Compound, Symmetry, Case, Functional, Volume per atom [Å^3/atom]
ReAl6, Cmcm, +0.8% [100] uniaxial strain, PET-OMAD-S (machine-learned potential), 16.1
SiGe, P6_3/mmc, -, PBEsol, 17.6